Calculated properties

| formula | space group | system | method | result |
|---|---|---|---|---|
| Cs4KLiGa2F12 | R-3m | - | an independent-particle absorption spectrum (r2SCAN, shifted to HSE06's gap) | calculated absorption onset relative to the band gap 0.31 eV; birefringence at a wavelength of 589 nm 0.001; refractive index n (λ = 589 nm) 1.49 |
| MgGa2GeN4 | I-42m | gap: HSE06, wavelength: 532, thickness: 500 | an independent-particle absorption spectrum (r2SCAN, shifted to HSE06's gap) | calculated absorption onset relative to the band gap 0.05 eV; refractive index n (λ = 532 nm) 2.26; birefringence at a wavelength of 532 nm 0.021 |